Computed values

At the PET-OMat-S (machine-learned potential) level, NiAgIr6 (P4/mmm) shows a bulk modulus of 265 GPa. According to rev-vdW-DF2, WNbS4 (P-6m2) has a second-order elastic constant C33 of 58.29 GPa, a second-order elastic constant C44 of 11.88 GPa and an isotropic Poisson ratio (VRH) of 0.251. According to PET-OMAD-S (machine-learned potential), RuGe (C2/m) (uniaxial [001] strain of -1%) has a cell volume per atom of 14.9 Å^3/atom. According to PBEsol, InGaAl2BAs5 (Cm) has a cell volume per atom of 21.7 Å^3/atom. According to EV93, BaCa3Se4 (I4/mmm) has an electron effective mass m* of 0.47 m_e. According to PET-OMat-S (machine-learned potential), Nb15In (Pm-3m) has a cell volume per atom of 18.5 Å^3/atom. At the HSE06 level, Ca2NbN3 (C2/c) (-3% biaxial strain parallel to (010), zero out-of-plane strain) shows a theoretical Eg (direct) of 3.403 eV. At the r²SCAN level, MnFe8Ni3 (Pmmm) (P = 7.5 GPa) shows a maximum first-shell bond length around nickel of 2.460 Å and a volumetric strain of -3.773 %.